## KTlSi in P-6m2
r2SCAN results
formation energy: 0.05 eV per atom

## Ti6Ga2C in P-62m
PBEsol results
formation energy: -0.49 eV per atom

## Li4SO3H4 in Pm
r2SCAN results
formation energy: -1.41 eV per atom

## In2SbAlAs4 in R3m
r2SCAN results
formation energy: -0.17 eV per atom

## SnSb2S2Te2 in R3m
r2SCAN-L results
remark: doubtful: it includes the strain energy of another functional's geometry
formation energy: -0.21 eV per atom

## Cs3KBeBi2 in R3m
HSE06 results
formation energy: -0.34 eV per atom

## Ti2MoGe2 in C2/m
r2SCAN results
formation energy: -0.21 eV per atom

## InAl3P3As in P3m1
PBEsol results
formation energy: -0.43 eV per atom

## Nb2SnS6 in P-3m1
mBEEF results
remark: doubtful: it includes the strain energy of another functional's geometry
formation energy: -0.78 eV per atom

## NiZn2Si in I-4m2
PBEsol results
formation energy: -0.09 eV per atom

## Sc6TeO12 in R-3
PBEsol results
formation energy: -3.15 eV per atom

## MgZrRhAl in F-43m
r2SCAN results
formation energy: -0.65 eV per atom